First-principles data

polar orthorhombic Hf0.5Zr0.5O2 whose cation sites are 3.12% Y and 3.12% Sc, with 1.56% of the O sites vacant to compensate, σ = 0, single SQS configuration, Hf15Zr15YScO63; LDA (remark: not checked against measurements); Hill-averaged bulk modulus 227 GPa; GH 107 GPa
bare W(110) surface, tetrakis(dimethylamido)hafnium adsorbed on a full inhibitor layer of methanesulfonic acid (bound by MeSO3H → CH3SO3* + ½ H2; 6.1 per nm²), surface cell area 1.48 nm²; transition-state theory on r2SCAN+rVV10 (remark: not checked against measurements; with estimated vibrations); kB T² d ln k_des/dT for molecular desorption at 250 °C 0.68 eV; log10 of the pre-exponential for desorption of the adsorbed molecule without reaction, in s⁻¹, at 250 °C 19.1; log10(k_des/s⁻¹) for molecular desorption at 150 °C 11.0; log10(k_des/s⁻¹) for molecular desorption at 250 °C 12.5
parallel bilayer of SnS2 on H-MoTe2 in AbA CaB stacking, site order bottom to top, uppercase = anion, coherently strained layers; r2SCAN+rVV10 (remark: not checked against measurements; rough, as the gap is nearly or fully closed); energy with respect to AbA BcA stacking 24.41 meV per unit cell; distance from the top atomic plane of the lower layer to the bottom atomic plane of the upper layer 3.391 Å; ΔV (top vacuum − bottom vacuum) -4.7 mV; in-plane rigid-layer mode frequency 12.7 cm^-1; interlayer breathing mode of rigid layers 26.6 cm^-1; electron transfer between the layers (positive when the upper layer gains electrons) 1.19 ×10¹² cm⁻²
elementary step Al(N(CH3)2)F2* ⟶ AlF2* + N(CH3)2* on Al/Rh-terminated RhAl(110); harmonic transition-state theory on RPBE//rev-vdW-DF2; log10 k_fwd (s⁻¹) at 200 °C 4.3; log10 k_fwd (s⁻¹) at 300 °C 5.8; log10 k_fwd (s⁻¹) at 400 °C 6.9; log10 of the site-normalized backward rate constant in s⁻¹ at unit coverages, 300 °C 9.2; reactive sticking coefficient at 300 °C (log10) -2.1